When a Ge dangling bond (backed by three O) near the interface of GeO2 on Ge(001) (3.7 Å into the amorphous GeO2 from interface 2, total charge 0, reaction: Ge• + HCl → Ge-Cl + H) is calculated with HISS (remark: one path at one site in one model; the released atom ends up bonded, not free; an end point may not be fully relaxed; more than one step, with one saddle converged; not checked against measurements), the energy of the transition state relative to the neutral dangling bond alone and HCl in the gas is 1.34 eV.

We ran r2SCAN meta-GGA on a Si dangling bond (backed by two Si and one Ge, a model of the Pb1 centre) near the interface of SiO$_{2}$ on strained Si$_{0.75}$Ge$_{0.25}$(001), lattice-matched in-plane to Si (1.0 Å into the Si0.75Ge0.25 from interface 1, total charge 0, reaction: Si• + HCl → Si-Cl + H) (remark: one path at one site in one model; a route with other bond changes is lower; not checked against measurements) and found that its energy of the transition state relative to the neutral dangling bond alone and HCl in the gas is 1.59 eV.

We ran r2SCAN+rVV10 on a dangling bond of N3≡Ga• type near the SiO$_{2}$ interface with both polar faces of Al$_{0.25}$Ga$_{0.75}$N (0.6 Å into the Al0.25Ga0.75N from interface 1, the metal face, (0001), of Al0.25Ga0.75N against SiO2, total charge 0, reaction: Ga• + HCl → Ga-Cl + H) (remark: one path at one site in one model; the released atom ends up bonded, not free; an end point may not be fully relaxed; may include a change elsewhere in the stack; more than one step, with one saddle converged; not checked against measurements) and found that its energy of the transition state relative to the neutral dangling bond alone and HCl in the gas is 0.37 eV.